Calculated properties

monoclinic HfO2(001) (aminated, bridging NH2: 3.8 nm⁻², bridging OH: 3.8 nm⁻²), MoO2Cl2 adsorbed on a full inhibitor layer of aniline (bound by aniline + NH2* → C6H6N* + NH3; 3.8 per nm²), 1.06 nm² supercell, gas pressure 10 Pa
functional: transition-state theory on HSE06-D3(BJ)//r2SCAN+rVV10
remark: not checked against measurements; the slab has a lower form; with estimated vibrations
log10(equilibrium coverage) of the molecularly adsorbed species at 400 °C, as a fraction of sites and with reactions neglected: -8.0